Simulation summary

Calculations on the zircon-type YVO4(100)/cubic Cs2TeCl6(111) interface with r2SCAN+rVV10 with HSE06 band edges yield a hole barrier from YVO4 into Cs2TeCl6 of -0.919 eV and an electron barrier from Cs2TeCl6 into YVO4 of 0.347 eV.

With r2SCAN+rVV10, we obtain for the cubic CoGa(110)/cubic BP(110) interface (remark: this method failed a lab check: work of separation) a work per unit area to separate the interface into two free surfaces of 2.10 J/m^2.

Calculations on the B2 NdZn(110)/hexagonal WC(10-10) interface with r2SCAN+rVV10 yield a work per unit area to separate the interface into two free surfaces of 3.46 J/m^2, a smallest cross-interface atomic separation of 2.04 Å and a contact potential difference of -2.16 eV.

Calculations on Cmcm Sr2Ta2O7(010) on P63mc InN(11-20) with r2SCAN+rVV10 yield a work per unit area to separate the interface into two free surfaces of 0.834 J/m^2, a smallest cross-interface atomic separation of 2.29 Å and an interface dipole potential step ΔV of -0.853 eV.

Calculations on the cubic Hg3S2Cl2(100)/cubic SrTiO3(100) interface with r2SCAN+rVV10 with HSE06 band edges yield a hole barrier from Hg3S2Cl2 into SrTiO3 of -0.281 eV and an electron barrier from SrTiO3 into Hg3S2Cl2 of -0.540 eV.

With r2SCAN+rVV10, we obtain for the α-In2Se3 monolayer (tetrahedral In down)/Cr(100) interface (remark: the sheet didn't stay whole) an unrelaxed interfacial cleavage energy of 5.50 J/m^2, an interfacial separation d_int of 1.60 Å, a work function Φ of the contact of 4.17 eV and an E_vac(with sheet) − E_vac(without sheet) of 1.02 eV.

With r2SCAN+rVV10, we obtain for the rhombohedral MoS2(0001)/orthorhombic MgGeN2(010) interface a work per unit area to separate the interface into two free surfaces of 0.366 J/m^2, a smallest cross-interface atomic separation of 3.07 Å and an interface dipole potential step ΔV of 0.113 eV.

With r2SCAN+rVV10 with HSE06 band edges, we obtain for the trigonal Te(10-10)/trigonal SrMg2As2(10-11) interface a hole barrier from Te into SrMg2As2 of 0.277 eV and an electron barrier from SrMg2As2 into Te of -1.17 eV.

With r2SCAN+rVV10 with HSE06 band edges, we obtain for 1L-MgI2/1L-GeSe an electron barrier from GeSe into MgI2 of 0.621 eV.

With r2SCAN+rVV10 with HSE06 band edges, we obtain for Fm-3m TiN(100) on Pnnm OsSb2(101) (remark: this method failed a lab check: a barrier's change between two metals on one substrate) a φ_Bn of 0.652 eV and a φ_Bp of 0.233 eV.

With HSE06+SOC, we obtain for a Ga0.9375Al0.0625N/Ga0.75In0.25N heterostructure, (0001) orientation, at the in-plane lattice constant of GaN (remark: this method failed a lab check: barrier for holes) a hole barrier from Ga0.9375Al0.0625N into Ga0.75In0.25N of -0.323 eV.

Calculations on a ZnTe0.375Se0.625/CdS0.6875Se0.1875Te0.125 heterostructure, (001) orientation, at the in-plane lattice constant of InP with HSE06+SOC yield an electron barrier from ZnTe0.375Se0.625 into CdS0.6875Se0.1875Te0.125 of -0.844 eV, a hole barrier from ZnTe0.375Se0.625 into CdS0.6875Se0.1875Te0.125 of 0.524 eV, a computed band gap E_g of ZnTe0.375Se0.625 of 1.84 eV and a computed band gap E_g of CdS0.6875Se0.1875Te0.125 of 1.52 eV.

With r2SCAN+rVV10, we obtain for the tetragonal MoSi2(001)/cubic Mg3P2(100) interface, lattice match 2 a smallest cross-interface atomic separation of 2.16 Å and an interface dipole potential step ΔV of 1.63 eV.

Calculations on P63/mmc Ta4AlC3(0001) on Fm-3m CaSe(100) with r2SCAN+rVV10 (remark: this method failed a lab check: work of separation) yield a work per unit area to separate the interface into two free surfaces of 1.26 J/m^2.

With r2SCAN+rVV10 with HSE06 band edges, we obtain for the cubic RbCl(100)/tetragonal CuInS2(110) interface, lattice match 2 a hole barrier from RbCl into CuInS2 of -2.72 eV and an electron barrier from CuInS2 into RbCl of 2.39 eV.

With r2SCAN+rVV10, we obtain for the cubic Ca3SnO(110)/cubic GaSb(110) interface a work per unit area to separate the interface into two free surfaces of 0.975 J/m^2, a smallest cross-interface atomic separation of 2.56 Å and an interface dipole potential step ΔV of -2.10 eV.